Computed values

compound & space group & system & functional & remark & result \\
\hline
cubic BAs & F-43m & Cd on B's site, with the pure elements as reservoirs & HSE06 & not converged with the cell's size; not checked against measurements & formation energy for E_F in the middle of the band gap 3.62 eV; preferred defect charge q with the electron chemical potential at mid-gap -1 e; formation energy at the VBM for charge state +1 3.94 eV; formation energy at the VBM for charge state 0 4.04 eV; formation energy at the VBM for charge state -1 4.54 eV \\
amorphous form of Ga2O3 & - & O atom (of a hydroxyl; neighbours Ga at 1.87 Å (which has 4 O), Ga at 1.98 Å (5 O); H at 0.983 Å; 0.98 Å from the defect) at interstitial H (charge +1; as a hydroxyl; nearest metals Ga at 2.4 Å, Ga at 2.5 Å, Ga at 2.8 Å, Ga at 3.0 Å and Ga at 3.1 Å), smeared by 1 eV, energy axis anchored to the peak position measured for ZnO & r²SCAN with half a core hole & such values missed their lab check; a learned potential made the glass; includes a lasting rearrangement of the glass & oxygen K-edge photoabsorption onset (defined by σ reaching 0.25 Mb) 534.01 eV; O K-edge XAS intensity-weighted average energy (IWAE, 528–548 eV) 540.73 eV; position of the 1st of 4 absorption peaks at the O K edge 535.7 eV; O K-edge absorption peak energy (2nd of 4 peaks) 538.8 eV; hν at O K-edge XAS peak 3 of 4 540.8 eV; O K-edge XAS peak position (4th of 4 peaks) 547.0 eV \\